tetragonal Ag2CdI4 (I-42m, no. 121) by r²SCAN (remark: without LO-TO splitting) -> highest-frequency Γ mode without LO–TO splitting 141 1/cm
tetragonal Mg1 O2 Sn1 (I4mm, no. 107), (100) in-plane biaxial strain of +1% by r2SCAN+D3(BJ) (remark: without LO-TO splitting) -> highest-frequency Γ mode without LO–TO splitting 593 1/cm
tetragonal Ag1 Al2 Y1 Zn1 (I4mm, no. 107) by HSE12s (remark: without LO-TO splitting) -> highest-frequency Γ mode without LO–TO splitting 282 1/cm
cubic Al1 Co1 Li1 V1 (F-43m, no. 216), (001) in-plane biaxial strain of +1.2% by r²SCAN (remark: without LO-TO splitting) -> highest-frequency Γ mode without LO–TO splitting 529 1/cm
hexagonal Ag1 Co2 Cu1 O4 (P-6m2, no. 187) by PET-OMat-S (machine-learned potential) (remark: without LO-TO splitting) -> highest-frequency Γ mode without LO–TO splitting 700 1/cm
InAl3Ga3P4Sb3 (Cm), -3% biaxial strain in the (001) plane by SevenNet-0+D3(BJ) (machine-learned potential) (remark: without LO-TO splitting) -> highest-frequency Γ mode without LO–TO splitting 439 1/cm
tetragonal ordered Cd0.75Zn0.25Se (I-42m, no. 121) by MACE-MPA-0 (machine-learned potential) (remark: without LO-TO splitting) -> highest-frequency Γ mode without LO–TO splitting 185 1/cm
monoclinic Cu2 S4 Si1 Zn1 (Pc, no. 7), under uniaxial strain of +1% in the [100] direction by r²SCAN (remark: without LO-TO splitting) -> highest-frequency Γ mode without LO–TO splitting 507 1/cm
Hg5S4Te (R3m) by Stillinger-Weber (force field) (remark: without LO-TO splitting) -> highest-frequency Γ mode without LO–TO splitting 343 1/cm
orthorhombic Al1 Co1 F5 (Immm, no. 71) by r²SCAN (remark: without LO-TO splitting) -> highest-frequency Γ mode without LO–TO splitting 751 1/cm
ZrSe2Br2 (C2/m) by MACE-MPA-0+D3(BJ) (machine-learned potential) (remark: without LO-TO splitting) -> highest-frequency Γ mode without LO–TO splitting 274 1/cm
YTlSe2 (P63/mmc), -1% biaxial strain in the (0001) plane by r²SCAN (remark: without LO-TO splitting) -> highest-frequency Γ mode without LO–TO splitting 234 1/cm
orthorhombic C2 N1 V3 (Immm, no. 71), (001) in-plane biaxial strain of +1% by HSE06 (remark: without LO-TO splitting) -> highest-frequency Γ mode without LO–TO splitting 709 1/cm
trigonal ordered Mg0.25Cd0.75Se0.25Te0.75 (P3m1, no. 156), under uniaxial strain of -0.75% in the [11-20] direction by GGA-PBEsol (remark: without LO-TO splitting) -> highest-frequency Γ mode without LO–TO splitting 263 1/cm
tetragonal Ca1 Cr1 Mn1 P2 (I-4m2, no. 119), (100) in-plane biaxial strain of -3% by r²SCAN (remark: doubtful; without LO-TO splitting) -> highest-frequency Γ mode without LO–TO splitting 401 1/cm
tetragonal Be1 Ge2 Hg1 P4 (I-4, no. 82) by MACE-MPA-0 (machine-learned potential) (remark: without LO-TO splitting) -> highest-frequency Γ mode without LO–TO splitting 495 1/cm